DFT results

According to r²SCAN+rVV10, a small hole polaron in chalcopyrite CdSiSb2 (remark: no self-trapped carrier was found) has an energy gain upon self-trapping of 0.00 eV. At the r2SCAN meta-GGA level, a small electron polaron in monoclinic wolframite NbScO4 shows an energy gain upon self-trapping of 0.40 eV, an energy level below the conduction band minimum of 1.18 eV, a lattice deformation energy of 0.78 eV and a hopping barrier of 0.11 eV. At the r2SCAN meta-GGA level, a self-trapped hole in Hf3TiO8 in P-1 shows an energy gain upon self-trapping of 0.32 eV, an Et − Ev of 0.96 eV and a lattice deformation energy of 0.64 eV. According to r²SCAN+rVV10, a small electron polaron in CdMgTe2 in P3m1 (remark: no self-trapped carrier was found) has an energy gain upon self-trapping of 0.00 eV.